Simulation summary

formula	space group	method	volume [Å³ per atom]
NiTi2NbN5	C2/m	r²SCAN	9.7
B4 C3 Ti3 W2	P-6m2	r²SCAN	9.5
Bi2 Ge2 Mg1	I4/mmm	r2SCAN+rVV10	26.1
B1 Re6 Rh1	P-6m2	r²SCAN	13.5
N1 O4 Ta3	P2_1/m	r²SCAN	11.2
Cu3 O3 Sc1	P-1	r²SCAN	12.9
Cr1 Mo1 O4	I4_1md	r2SCAN+U	10.6
Cr7 Lu2 N9	C2/m	HSE06	9.8
LiAgFeNbO5	C2	r²SCAN	12.2
Br2 I2 Ir1	P-1	r2SCAN+rVV10	30.1
La1 O6 Sc3	P6_3/m	r²SCAN	13.6
Cu4 O5 W1	I4	r²SCAN	13.0
C1 Hf6 Zr2	P-3m1	r²SCAN	20.9
Y8C3N	R-3m	r2SCAN+rVV10	22.4
TiVGe	P-62m	revTPSS	14.8
Cu2CdGeTeSe3	Cm	r2SCAN+rVV10	24.1
Cr1 In2 O3	C2/m	r2SCAN+U	18.8
Al3 Co1 Fe1	C2/m	r²SCAN	12.1
Al2 Mg1 Se4	Pm	r2SCAN+rVV10	25.2
Al1 La1 S5 Si1	P2_1/c	r2SCAN+rVV10	23.2
Hf1 O5 Y2	Pnma	r²SCAN	14.2
Ba1 O5 Ru2	P-1	r²SCAN	13.3
C2 Ni3	P-3m1	r²SCAN	8.9
FeP2TeO8	P-1	r2SCAN+U	14.1
MnAlSi	Fdd2	r²SCAN	12.4
Cu3 Mg1 O4	P-43n	r2SCAN+U	10.1
AcCoO3	Pm-3m	r²SCAN	11.8
Ti4Mn2N	Fd-3m	r²SCAN	13.6
TcTe2O6	P4bm	r²SCAN	14.8
O1 Zn2	I-4m2	r²SCAN	15.2
Fe2 O4 Pb1	P1	HSEsol	16.4
H6 Ir1 Li1 Zn1	F-43m	r²SCAN	7.6